Si, N–Sn complex (NSi–SnSi), charge 0, spin 1/2, about C3v symmetry, nucleus: Si with 4 Si at 2.35 to 2.37 Å, 7.63 Å from the atom with the most spin, mean of 3 alike by r²SCAN on HSE06 geometries (remark: rough, as it's sensitive to the k-mesh; the isotropic part lacks core polarization) => ²⁹Si isotropic hyperfine coupling constant -10.7 MHz, anisotropic part b of the silicon-29 hyperfine interaction (where A∥ = a + 2b) -0.50 MHz